First-principles data

Within r2SCAN ΔSCF on r2SCAN+rVV10 geometries, a surface Zr atom (bonded to 6 O, and to P of the adsorbate; 1.6 Å below the adsorbate-free surface's top heavy atom) beside intact adsorbed PH3 on (-111)-oriented monoclinic ZrO2 after surface hydroxylation (4.5 × 10¹⁴ OH/cm² in bridging sites) (areal coverage of 0.75 per square nanometer) (remark: its lab check passed, but had no case like this; its calibration, in a metal, may not carry over; less sure for a transition metal in a compound) is found to have a Zr 3d5/2 BE (vs. E_vac of the adsorbate-free surface, one-point calibration to experiment) of 185.83 eV.